compound, space group, system, method, static frequency of the softest supercell mode at 300 K from SCPH with an MLIP [1/cm], "static-limit frequency of the lowest-lying mode that doubles the unit cell, from SCPH at 300 K with a machine-learned force field [1/cm]", "degree of anharmonicity at 300 K with zero-point vibrations included (SCPH, ML potential)", vibrational free energy at 300 K from SCPH with a machine-learned potential [meV atom⁻¹], "dynamical stabilization temperature (SCPH, machine-learned potential) [K]", "anharmonicity measure σ^A at 300 K without zero-point motion (SCPH, machine-learned potential)"
thallium copper selenide (TlCu₄Se₃), P4/mmm, temperature: 300, "PET-MAD, anharmonic (SCPH), on a structure that the potential relaxed and DFT didn't", 17, 18, 0.48, -66.2, 0.0, 0.48